First-principles data

crystal & space group & case & functional & remark & result \\
\hline
Ni8Au & I4/mmm & Pd substituting for Ni (next to 2 Au and 10 Ni), 12.5% Pd & r2SCAN+rVV10 & - & density of states within about 0.4 eV of the Fermi level 1.096 states/eV per atom; spin polarisation near the Fermi level -73.56 %; net spin moment of the cell 5.711 μB; largest spin moment on one atom 0.858 μB \\
ordered Mo$_{1.5}$W$_{0.5}$O$_3$ & R3 & - & HSE & - & calculated band gap 0.00 eV \\
calcium cadmium antimonide Ca$_2$CdSb$_2$ & Pnma & (010)-oriented surface, d$_{slab}$ = 9.2 Å & HSE & doubtful: it includes the strain energy of another functional's geometry & surface energy 0.81 J/m² \\
ordered Mg$_{0.5}$Zn$_{0.5}$S(010) surface & Pmc2$_1$ & d$_{slab}$ = 20.3 Å & PBEsol+D3 & - & electron affinity 3.58 eV \\
intermetallic CoNi$_3$Cu$_2$(110) surface & P4mm & d$_{slab}$ = 3.5 Å & PET-OMat-S (machine-learned potential) & - & surface energy 2.13 J/m² \\
AsO$_2$ (arsenic dioxide) & - & Br on the O site ($\mathrm{Br_{O}}$) (site 1 of 3) in a sheet, 1 of 16 replaced & optPBE-vdW & doubtful & electron affinity 6.18 eV \\
Y2CuSe & Cmcm & - & GGA-PBEsol & - & lowest optical phonon at the zone centre (negative if imaginary) 49.36 cm⁻¹ \\
intermetallic LaSc$_3$Al$_8$ & P3m1 & Hf on the Sc site ($\mathrm{Hf_{Sc}}$) (next to 12 Al, 1 La and 3 Sc), 1 of 9 replaced & r²SCAN & - & lattice constant a 5.422 Å; lattice constant c 8.988 Å; mean distance from the doped site to its 16 nearest neighbours 3.180 Å; change in volume per atom -0.495 % \\
HfTa$_3$SiGe & C2 & - & GGA-PBEsol & - & volume 16.6 Å³ per atom \\
NiTe & R3m & (11-20) surface, 15.5 Å film & PET-OMat-S (machine-learned potential) & - & surface energy 0.43 J/m² \\
Sc$_2$CS(11-20) surface & P6$_3$/mmc & d$_{slab}$ = 6.8 Å & r2SCAN+rVV10 & - & calculated band gap 1.14 eV \\
barium gold tin arsenide Ba$_2$Au$_3$Sn$_4$As & P-4m2 & neutral Sn vacancy ($\mathrm{V_{Sn}}$) (site 2 of 3), periodic cell with 30 atoms & r²SCAN & - & density of states within about 0.4 eV of the Fermi level 0.397 states/eV per atom \\
intermetallic Fe$_3$RuZn$_{12}$ & Amm2 & - & PET-OMat-S (machine-learned potential) & not the ground state & transverse speed of sound in a polycrystal 2.587 km/s; elastic Debye temperature 360.7 K \\
ordered HfCuGe$_{0.5}$Si$_{0.5}$Sb & P-4m2 & - & GGA-PBEsol & - & volume 17.7 Å³ per atom \\
SrPb2Ti3O9 & Pm & neutral Ti vacancy (site 2 of 3), 30-atom cell, from the pure elements & GGA-PBEsol & - & formation energy 11.67 eV \\
Zr2Ti3RuN6 & C2/m & C substituting for N (site 1 of 2), 4.17% C & GGA-PBEsol & doubtful: the cells may differ in a second way, such as a distortion that only some of them made, so their differences needn't come from the stated change & density of states within about 0.4 eV of the Fermi level 0.545 states/eV per atom \\
WSSe & Pnnm & sheet, 3L & mTASK & - & ionization potential 4.99 eV \\
zirconium titanium antimonide Zr$_3$Ti$_2$Sb$_3$ & P6$_3$/mcm & W on the Ti site ($\mathrm{W_{Ti}}$), 1 of 8 replaced & OFR2 & - & density of states within about 0.4 eV of the Fermi level 0.882 states/eV per atom \\
ordered In$_{0.2}$Al$_{0.2}$Ga$_{0.6}$Sb & Cm & - & r²SCAN & - & volume 30.2 Å³ per atom \\
Ba2Pt6GaAs & R-3m & - & GGA-PBEsol & - & formation energy -0.64 eV per atom \\
Sc$_3$AsTe$_2$(010) surface & C2/c & d$_{slab}$ = 12.0 Å & GGA-PBEsol & - & density of states within about 0.2 eV of the Fermi level 0.742 states/eV per atom \\
intermetallic BaNiCu$_2$(11-20) surface & R-3m & d$_{slab}$ = 8.3 Å & GGA-PBEsol & - & work function 3.08 eV \\
mercury zinc sulfide HgZn$_2$S$_3$ & Fdd2 & (010)-oriented surface, d$_{slab}$ = 17.6 Å & r²SCAN & - & surface energy 0.38 J/m² \\
ordered WGe$_{0.2}$Si$_{1.8}$ & I4mm & Nb on the W site ($\mathrm{Nb_{W}}$) (site 1 of 5), 5% Nb-doped & rev-vdW-DF2 & - & density of states within about 0.4 eV of the Fermi level 0.163 states/eV per atom \\